* ordered In0.5Al0.5N (Pna21, orthorhombic), vacancy on the Al sublattice (V_Al): r2SCAN with HSE06 band edges (remark: further charges may be stable) transition level ε(+3/+2) measured from the VBM 1.07 eV, transition level ε(+3/+2) measured down from the CBM 1.71 eV, transition level ε(+2/+1) measured from the VBM 1.63 eV, transition level ε(+2/+1) measured down from the CBM 1.15 eV, transition level ε(+1/0) measured from the VBM 1.65 eV, donor ionization energy (+1/0) 1.13 eV